Calculated properties

Zr₃CN (R3c), O-on-C substitution, 1 in 6 by GGA-PBE → ΔE_sub -3.84 eV
cadmium zinc mercury sulfide (Cd₉ZnHg₂S₁₂) (Cm) by PET-OMat-S (machine-learned potential) → B_0 53 GPa
Cd₄TeSSe₂ (Cm) by GLLB-SC → directional harmonic mean hole mass ⟨1/m_h*⟩⁻¹ 0.274 mₑ
cesium tin fluoride (Cs₂SnF₆) (P-3m1), (11-20) slab, 9.4 Å film by PET-MAD-S 1.6 (machine-learned potential) → γ_surf 0.36 J/m2
In₂Ga₄ScAlO₁₂ (P1) by GGA-PBE (remark: doubtful: it includes the strain energy of another functional's geometry) → energy of mixing ΔE_mix (reference states: InGa₂AlO₆ and InGa₂ScO₆, both in space group Cm) 1.872 meV/atom
L10 CuNi by GGA-PBEsol → V/N 10.8 Å^3/atom
GaAlO3 (R-3), (10-11) surface, 8.1 Å film by LDA (remark: doubtful: it includes the strain energy of another functional's geometry) → γ_surf 2.31 J/m2
Hf2TiC3 (P-3m1), N substituting for C (next to 3 Hf and 3 Ti), 1 in 12 by PET-OMat-S (machine-learned potential) → ΔE_sub -2.24 eV